DFT results

At the r2SCAN+rVV10 level, AlMe2(OiPr) adsorbed on bare InP(110) (coverage 0.68 per nm², intact) shows a shortest interfacial Al-P bond, adsorbate Al to substrate P of 2.48 Å, a shortest interfacial O-In bond, adsorbate O to substrate In of 2.27 Å, a largest adsorption-induced change in Al-O bond length of 0.142 Å, a largest adsorption-induced change in C-O bond length of 0.050 Å and a largest adsorption-induced change in Al-C bond length of 0.041 Å.